rhombohedral Al8P6SbAs (R3m, no. 160) by PET-OMAD-S (machine-learned potential) (remark: doubtful: the cell and its end members may not have kept one structure) => mixing enthalpy with respect to R3m Al4P3As and R3m Al4P3Sb 0.717 meV/atom
monoclinic K4Sn5Si7P12 (Pm, no. 6) by DFT-PBE => conduction-band effective mass 0.44 mₑ
orthorhombic Fe2CoPt (Pmm2, no. 25), Ag_Pt defect (next to 3 Co, 8 Fe and 3 Pt), site fraction 1/6 by vdW-DF-cx => mean density of states in a window of roughly ±0.4 eV centred on E_F 0.751 states/eV per atom, spin polarization ratio near the Fermi energy -51.29 %, total spin moment per cell 45.82 μB, max. atomic spin moment m_s 2.822 μB
monoclinic HfZrTi2Ge2Si6 (C2, no. 5) by PET-OMat-S (machine-learned potential) => formation energy -0.47 eV atom⁻¹